Calculated properties

At the transition-state theory on ωB97M-V//r2SCAN+rVV10 level, the reaction C4H11O3Si* + H* → C4H10 + H2O3Si* at a full inhibitor layer of butyltrihydroxysilane (bound by Si(nBu)(OH)3 + OH* → SiC4H11O3* + H2O; 3.6 per nm²) on amorphous Al₂O₃ film surface with an areal OH density of 7.2/nm² (1.11 nm² cell) (remark: r2SCAN+rVV10 missed its lab check on layers' densities and losses; a higher saddle may lie on the way; one patch of a glass that a learned potential made; the slab has a lower form) shows a kB T² d ln k_fwd/dT at 250 °C of 2.00 eV, a base-10 logarithm of the forward rate constant in s⁻¹ at 250 °C of -6.5 and a log kb (base 10, backward reaction, s⁻¹) at 250 °C of -12.3.
According to transition-state theory on ωB97M-V//r2SCAN+rVV10, the reaction C6H15OSi* + H* → C6H16OSi at a full inhibitor layer of butyl(dimethylamino)dimethylsilane (bound by SiMe2(nBu)(NMe2) + H* → SiC6H15* + C2H7N; 2.5 per nm²) on amorphous HfO2 with 6.7 OH per nm² (1.19 nm² cell) (remark: r2SCAN+rVV10 missed its lab check on layers' densities and losses; crowded by its periodic images; one patch of a glass that a learned potential made) has a kB T² d ln k_fwd/dT at 250 °C of 0.44 eV, a base-10 logarithm of the forward rate constant in s⁻¹ at 250 °C of 9.1 and a log kb (base 10, backward reaction, s⁻¹) at 250 °C of 11.1.